Simulation summary

Q: What does HSE06+D3(BJ) give for NbMo3S7Se (Cm) (remark: doubtful: it includes the strain energy of another functional's geometry)?
A: The formation energy from the elements is -1.06 eV per atom.

Q: What does r2SCAN+D3(BJ) give for Sc2CI2 (P-3m1)?
A: The formation energy from the elements is -1.28 eV per atom.

Q: What does r2SCAN give for KScS2O8 (C2/m, no. 12)?
A: The formation energy from the elements is -2.26 eV per atom.

Q: What does RPA@r2SCAN give for AlPdCaGe (R3m, no. 160)?
A: The formation energy from the elements is -0.60 eV per atom.

Q: What does PBEsol give for AlSn2MgCa (I-4m2, no. 119)?
A: The formation energy from the elements is -0.29 eV per atom.

Task: estimate the PBEsol result for Ca3La3As2PS3 (Cm).
Answer: formation energy from the elements -1.80 eV per atom

Task: estimate the PET-OMat-S (machine-learned potential) result for Sn2CdPbS4 (Imma, no. 74).
Answer: formation energy from the elements -0.45 eV per atom

Task: estimate the HSE06 result for AlIn2P3 (Cmcm, no. 63) (remark: doubtful: it includes the strain energy of another functional's geometry).
Answer: formation energy from the elements -0.08 eV per atom